compound; system; functional; remark; result
a-HfO2 (6.7 OH/nm²); reaction O-H* + butanal → O-(butanal·H)*, 1.19 nm² cell; rev-vdW-DF2//r2SCAN+rVV10; "not checked against measurements; includes a surface proton's move; one patch of a glass that a learned potential made; other bonds change too"; reaction energy with the products still adsorbed, referenced to the separated reactants -0.56 eV
the reaction Ti(N(CH3)2)4* + H* → Ti(N(CH3)2)3* + HN(CH3)2* on Al-terminated γ-TiAl(110); -; r2SCAN+rVV10//rev-vdW-DF2; "this method puts whole depositions too far uphill; the slab's lower magnetic state isn't used"; reaction energy E_rxn, non-interacting separate adsorbates -1.00 eV